C26H20N2O4S4 (space group C2/c) | SCAN+rVV10 (remark: doubtful: the cell isn't fully relaxed) | E_f -0.2 eV per atom
Ba2NiPdO6 (space group R3) | PBEsol | E_f -1.4 eV per atom
NiAg (space group Pmma), spins ferromagnetic | RPA@PBEsol (remark: doubtful: it includes the strain energy of another functional's geometry) | E_f 0.3 eV per atom
ordered MgP0.5Sb1.5 (space group Cmc2_1, #36) | SevenNet-l3i5 (machine-learned potential) | E_f 0.0 eV per atom
NiMoH6 (space group R-3m, #166) | PBEsol | E_f 0.2 eV per atom
Cr4GaTe4Se4 (space group F-43m, #216) | SevenNet-0 (machine-learned potential) | E_f -0.5 eV per atom
CaIn2Sb (space group P4/mmm, #123) | r²SCAN | E_f -0.5 eV per atom
Al8P5Sb3 (space group Amm2) | r²SCAN | E_f -0.5 eV per atom
HfMoNb (space group P3m1, #156) | PET-OMAD-S (machine-learned potential) | E_f 0.0 eV per atom
BaNiF6 (space group R-3m) | r²SCAN | E_f -2.8 eV per atom
InGa2AlAs4 (space group I-4) | PBEsol | E_f -0.3 eV per atom
Rb3SbTe4 (space group I-43m) | BEEF-vdW | E_f -0.7 eV per atom
Mo3Rh4Ir (space group Cmm2, #35) | HSE06 (remark: doubtful: it includes the strain energy of another functional's geometry) | E_f -0.2 eV per atom
Rb3NbCO8 (space group Cm, #8) | PBEsol | E_f -1.8 eV per atom
V5Fe (space group Cmmm, #65) | PET-OMat-S (machine-learned potential) | E_f -0.1 eV per atom
SnPtTe4 (space group C2/m, #12) | PET-MAD-S 1.6 (machine-learned potential) (remark: doubtful: it includes the strain energy of another functional's geometry) | E_f -0.3 eV per atom